According to PET-OMat-S (machine-learned potential), trigonal Hf1 Mo1 N2 (P3̄m1, no. 164) has an arithmetic mean of the Voigt and Reuss shear moduli of 155.1 GPa, a modulus of elasticity (Hill average) of 391.4 GPa, a C11 of 411.2 GPa, a C12 of 115.2 GPa, a C13 of 237.2 GPa and a C33 of 573.4 GPa.